DFT results

DFT (r2SCAN) predicts that a free-standing 0.84 nm thick (111) film of PtAl (space group P213) (12 atomic layers, unlike faces with the top one Pt-terminated and cut 0.87 Å above the next Al layer, 300 K, current along [1-21]) (remark: not checked against measurements) has a ballistic conductance per width of 3.47 G₀/nm, a ballistic conductance per cross-sectional area of 0.319 ×10¹⁵ S/m², a ratio to the bulk's ballistic conductance per area of 1.59 and a ratio to the bulk's conductivity (at the same constant relaxation time) of 0.866.

PBEsol (partly with r2SCAN force constants) + T-matrix and Boltzmann transport gives a Mg-for-Ga substitution in β-gallium sesquioxide (space group No. 12) (octahedral Ga site, charge -1, no free-carrier scattering, 1e20 defects/cm³) (remark: the same calculation in r2SCAN missed its lab check on dopants that give free carriers; the longest shear waves are probably too slow) a mean phonon-defect scattering rate from the mass change alone (1 THz) of 0.037 ns⁻¹.